Simulation summary

Antimony-site mercury (Hg_Sb) (next to 2 S, 1 Se and 3 Te) in monoclinic SSb2SeTe (#10) (25% Hg) was studied in GGA-PBE, where its calculated widest gap near the Fermi level equals 0.499 eV and its calculated gap between filled and empty levels equals 0.000 eV.
Nitrogen-site carbon (C_N) (site 6 of 8) in monoclinic AlGa6InN8 (#6) (6.25% C) was studied in GGA-PBEsol, where its calculated widest gap near the Fermi level equals 1.425 eV and its calculated gap between filled and empty levels equals 0.000 eV.
Within GGA-PBE, In substituting for Sn in AgSnSe2 (R-3m) (1 in 7) is found to have a substitution energy of -0.18 eV.
Sulfur-site selenium (Se_S) in tetragonal zirconium monosulfide (ZrS) (#129) (1 in 16) was studied in SevenNet-0 (machine-learned potential), where its substitution energy equals 0.55 eV.
Within GGA-PBEsol, SnPbSi4Ge6 (Pm) (remark: doubtful: it includes the strain energy of another functional's geometry) is found to have a formation energy of 0.10 eV per atom.
Within r²SCAN+D3(BJ), a sheet of Mo2SSe3 (P2/m) (1 layer) (remark: doubtful) is found to have an ionization potential of 5.83 eV.
Within PET-OMAD-S (machine-learned potential), a (11-20)-oriented rhombohedral KS2Y surface (#166) (4.1 Å film) is found to have a surface energy of 0.57 J/m².
The (100) surface of Ru2CSi (P21) (13.2 Å film) was studied in GGA-PBEsol, where its work function equals 4.45 eV.
The (111) surface of vacancy-ordered double perovskite K2PtBr6 (Fm-3m) (6.1 Å film) was studied in PW91, where its ionization potential equals 6.38 eV.
The (111) surface plane of cubic dipotassium monosulfide (K2S) (#225) (16.6 Å film) was studied in HSE06@PBE, where its calculated smallest direct gap equals 3.225 eV.
Within GGA-PBEsol, a neutral vacancy on the silicon sublattice (V_Si) in cubic C4SiTa3 (#215) (32-atom cell) is found to have a density of states within about 0.4 eV of the Fermi level of 0.471 states/eV per atom.
Within PET-MAD-S 1.6 (machine-learned potential), the (010) surface of Ta3CN2 (Amm2) (9.0 Å film) is found to have a surface energy of 3.49 J/m².
As measured, CdSe (wurtzite, P63mc) has an electron affinity of 4.95 eV (300 K). The (10-10) surface of wurtzite CdSe (P63mc) (7.4 Å film) was studied in HSEsol, where its electron affinity equals 4.00 eV.
Within LDA (VWN), NbMoS2Se2 (P-6m2) (remark: doubtful) is found to have a density of states within about 0.4 eV of the Fermi level of 0.422 states/eV per atom.
ScTaO4 (I41md) was studied in MACE-MPA-0 (machine-learned potential), where its volume equals 12.2 Å³ per atom.
Within GGA-PBE, a (110)-oriented tetragonal AlGaNiRu surface (#99) (6.3 Å film) (remark: doubtful: it includes the strain energy of another functional's geometry) is found to have a surface energy of 1.59 J/m².